First-principles data

Compound & Space group & System & Method & Remark & Result \\
\hline
added sulfur atom in amorphous Ti35Al15N50 & - & over-barrier hopping only, averaged over simulation cells & RPBE + harmonic transition-state theory on rescaled r2SCAN geometries and vibrations & not checked against measurements; a site's energy may be too low, if the glass itself settled; the glass itself settled at a saddle, which makes this unsure; a most stable site has a host atom moved to another place, and a lower one may have been missed; an unconverged hop may be higher; the glass itself settled at a site, which makes this unsure; one hop may have a higher saddle; mostly host atoms move at a saddle, so the prefactor is poor; for H in metallic glasses such barriers are mostly above the measured ones; a learned potential made the glass; may be off by several orders of magnitude & log10 of the diffusivity in m²/s (25 °C) -77.0; log10 of the diffusivity in m²/s (100 °C) -62.9; log10 of the diffusivity in m²/s (400 °C) -37.9 \\
reaction of F⁻ with the Si(SiH3)3–Br cluster model of halogen-etched Si that breaks the Si–Br bond in water & - & associative pathway, 6 additional explicit waters, etchant concentration 1 mol/L & r2SCAN-D4/SMD//B3LYP-D4 & this method missed its lab check & Gibbs energy of the reactant complex relative to the separated reactants (25 °C) 25.4 kJ/mol; Gibbs energy of the intermediate relative to the separated reactants (adduct, 25 °C) -22.9 kJ/mol; Gibbs energy of the product complex relative to the separated reactants (25 °C) -39.9 kJ/mol \\
Zr in the Σ5 (001) twist grain boundary of BCC Mo & - & one solute per 0.99 nm² of boundary area & r²SCAN & not checked against measurements & free-surface segregation energy from a substitutional site in bulk Mo (negative if bound) (solute at its most stable site on either fracture surface) -1.22 eV \\
Rh & Fm-3m & step along [1-12] on the (110) surface, unreconstructed, one layer high, from the vicinal (13 11 -1) surface with terraces 13.1 Å wide, for the Rh atom with 10 neighbours within 3.20 Å & GGA-PBEsol & - & outward displacement from the bulk site (normal to the vicinal surface) 0.00 Å; mean change in its bond lengths from the bulk -0.6 %; centre of its occupied d states (relative to the Fermi level) -2.78 eV \\
gas-phase reaction Cr(CO)5(NCMe) → Cr(CO)5 + MeCN & - & NCMe: acetonitrile & a collision-limit estimate on CCSD(T)//PBE0-D3(BJ) & not checked against measurements; the program warned about an electronic state & log10 of an upper bound on the high-pressure rate constant in s⁻¹ (200 °C) 3.1; log10 of an upper bound on the high-pressure rate constant in s⁻¹ (300 °C) 5.7; log10 of an upper bound on the high-pressure rate constant in s⁻¹ (400 °C) 7.6 \\
fluorinated monoclinic HfO2(001), with 7.6 bridging F per nm² & - & surface Hf atom (bonded to 4 O and 2 F, and to O of the adsorbate; 1.1 Å below the adsorbate-free surface's top heavy atom) beside intact adsorbed O3, coverage 0.95 per nm² & HSE06 ΔSCF on r2SCAN+rVV10 geometries & its lab check passed, but had no case like this; one of several forms of this termination; the surface is metastable, as it has a lower form; its calibration, in a metal, may not carry over; less sure for a transition metal in a compound & core-level Hf 4f7/2 binding energy (from the vacuum level of the adsorbate-free surface, calibrated to one measured line) 22.79 eV \\
amorphous indium gallium zinc oxide with an atomic ratio of In:Ga:Zn = 10:1:1 & - & O atom (bonded to 3 In; to 4 In without the defect; 3.42 Å from the defect) at interstitial H (charge +1; as a hydroxyl; nearest metals In at 2.7 Å, In at 2.7 Å, In at 2.9 Å, Zn at 3.1 Å and In at 3.1 Å) & LAK on r2SCAN geometries & such values missed their lab check; a learned potential made the glass & quadrupole coupling C_Q of ¹⁷O 5.16 MHz \\
NH3(ads) on Ir(100) & - & - & rev-vdW-DF2 & this method missed its lab check & adsorption energy (negative if bound) -1.39 eV \\
H-saturated Si(100)-2×1 (two H per dimer, one on each Si) & - & band of the skeletal bend at Si bonded to C, two O and Si (mixed with the skeletal bend at CH2 bonded to two C; the lower in wavenumber of 2 such; one mode per cell) at the reacting site after the step Si-H* + Si(nPr)(OMe)3 → Si-Si(nPr)(OMe)2* + MeOH, simulation cell of 1.2 nm² & GGA-PBEsol & not checked against measurements; the product may have lower forms; less sure, as it couples to atoms that were held & infrared intensity (per cell, field normal to the surface) 0.0 km/mol \\
rutile SnO2 & P42/mnm & Rh on Sn's site, charge +1, spin 1, about D2h symmetry, nucleus: O with 1 Rh at 1.96 Å and 2 Sn at 2.10 to 2.13 Å, 1.96 Å from the atom with the most spin, mean of 4 alike & r2SCAN on HSE06 geometries & - & net spin on the atom (in its Voronoi cell) 0.130 electrons \\
α-cristobalite SiO2(101) slab with 4.9 single Si–OH groups per square nanometer of surface & - & reaction O-H* + Ta(NtBu)(NMe2)3 → O-Ta(NtBu)(NMe2)2* + HNMe2 (first ligand exchange), simulation cell of area 1.63 nm² & r2SCAN+rVV10 & this method missed its lab check on barriers; a barrierless path may exist; a lower path may exist & activation barrier (from the adsorbed state) 0.09 eV; transition-state energy (relative to the separated reactants) -1.10 eV; reverse barrier (from the adsorbed products) 1.34 eV; overall barrier (largest rise from any state to a later one, desorption included) 1.00 eV \\
ZnO & - & Ag–Si complex (AgZn–SiZn), charge +2, spin 1/2, about C1 symmetry, nucleus: Zn with 4 O at 1.96 to 1.98 Å, 3.1 Å from the atom with the most spin & DD-PBE0 on HSE06 geometries & the sign means little, as η is near 1 & quadrupole coupling eQVzz/h of ⁶⁷Zn -5.46 MHz \\
amorphous In-Ga-Zn oxide (In:Ga:Zn = 1:2:1) & - & O atom (bonded to 2 Ga and 1 Zn; 3.98 Å from the defect) at interstitial H (charge +1; as a hydroxyl; nearest metals Ga at 2.4 Å, Zn at 2.6 Å, Ga at 2.7 Å, Ga at 3.3 Å and In at 3.4 Å) & LAK on r2SCAN geometries & such values missed their lab check; a learned potential made the glass & quadrupole coupling C_Q of ¹⁷O 4.87 MHz \\
m-Hf0.5Zr0.5O2 (001) slab in vacuum (P21/c, 6 cation layers) & - & Hf and Zr in alternate planes, 2×1 cell, bare, doped with 2 N for O and 1 O vacancy per 53 Å² cell, dopants in the middle layers & r2SCAN+rVV10 & not checked against measurements; the doped film is only metastable & mean change on doping in the bond vectors of cation layer 1 (counted from the face with the higher vacuum level before doping) 0.02 Å; mean change on doping in the bond vectors of cation layer 2 (counted from the face with the higher vacuum level before doping) 0.04 Å; mean change on doping in the bond vectors of cation layer 3 (counted from the face with the higher vacuum level before doping) 0.09 Å; mean change on doping in the bond vectors of cation layer 4 (counted from the face with the higher vacuum level before doping) 0.34 Å; mean change on doping in the bond vectors of cation layer 5 (counted from the face with the higher vacuum level before doping) 0.20 Å; mean change on doping in the bond vectors of cation layer 6 (counted from the face with the higher vacuum level before doping) 0.06 Å \\
a-InGaO (In:Ga = 3:1) & - & nearest metal to an H on metal at an O vacancy holding one H (charge -1; with two electrons trapped on metals) & HSE06 on r2SCAN geometries & such values missed their lab check, which had only other elements; a learned potential made the glass; most sites may ionize in a larger cell; some sites aren't minima in HSE06; most sites are probably less stable than at charge +1 & size of the quadrupole coupling C_Q of ¹¹⁵In (mean over 7 sites where that is In) 312 MHz; size of the quadrupole coupling C_Q of ¹¹⁵In (lowest of 7 sites where that is In) 80 MHz; size of the quadrupole coupling C_Q of ¹¹⁵In (highest of 7 sites where that is In) 627 MHz; scatter (1σ) of the size of the quadrupole coupling C_Q of ¹¹⁵In (over 7 sites where that is In) 175 MHz; size of the quadrupole coupling C_Q of ¹¹⁵In (mean over the 3 sites where it's bonded to 4 O and 1 H) 328 MHz; size of the quadrupole coupling C_Q of ¹¹⁵In (mean over the 4 sites where it's bonded to 5 O and 1 H) 299 MHz \\
amorphous indium gallium zinc oxide with an atomic ratio of In:Ga:Zn = 3:2:1 & - & O atom (bonded to 1 In and 2 Ga; 3.91 Å from the defect) at interstitial H (charge -1; as a hydroxyl; nearest metals Ga at 2.4 Å, In at 2.7 Å, Ga at 2.8 Å, Ga at 3.0 Å and Ga at 3.0 Å) & LAK on r2SCAN geometries & such values missed their lab check; a learned potential made the glass; metals trap two of the electrons, and in HSE06 such forms are almost never as stable as charge +1 & quadrupole coupling C_Q of ¹⁷O 2.31 MHz \\